Simulation summary

formula & space group & case & theory & magnetization M [μB per atom] \\
\hline
Ta2Fe3Ga & P63/mmc & (10-10) surface, 4.2 Å film & PBEsol & 0.7 \\